First-principles data

We ran r2SCAN+rVV10 on CoSbSe (P2/m, No. 10) and found that its density is 7.71 g/cm³, its energy above competing phases is 123 meV/atom, its cohesive energy is 3.70 eV/atom and its states at Fermi level is 0.44 per eV per atom. Experimentally, CoSbSe (marcasite type, Pnnm) has a density of 7.68 g/cm³ (298 K, X-ray density).